DFT results

[PBEsol ΔSCF on r2SCAN+rVV10 geometries] fluorinated (-111) surface of monoclinic HfO2 with 18.3 F atoms per nm², surface Hf atom (bonded to 4 F and 4 O; 2.2 Å below the adsorbate-free surface's top heavy atom) beside intact adsorbed W(CO)6, surface coverage 0.76 nm⁻² (remark: its lab check passed, but had no case like this; the surface is metastable, as it has a lower form; a bond of the surface opens; less sure, as electrons probably drifted into a level that the hole pulls down; less sure for a transition metal in a compound): EB(Hf 4f7/2) − EB(substrate Hf 4f7/2) = 0.96 eV
[rev-vdW-DF2//r2SCAN+rVV10] Si0.5Ge0.5(100)-(2×1) surface, each dimer atom capped by one Cl, etch step (*Ge)(*Si)GeCl2 + Cl(g) → (*Si)GeCl3 + *Ge• (Cl• breaking the Ge-Ge back bond; once the site has reacted with 1 Cl2), at a site where one Ge atom starts bonded to Cl at 2.18, Cl at 2.27, Si at 2.44, Ge at 2.53 Å, 1.22 nm² cell (remark: r2SCAN+rVV10 missed its lab check on barriers; includes the strain of a crowded layer; one random arrangement of the alloy; semilocal DFT tends to lower or remove radicals' barriers; the saddle may be that of another motion): intrinsic activation energy (relative to the adsorbed reactant) = 0.07 eV, reverse barrier = 1.48 eV